DFT results

According to GGA-PBEsol, ZnV2O6 in C2 (+1.5% uniaxial strain along [001]) has a longest V bond length in the first coordination shell of 1.661 Å.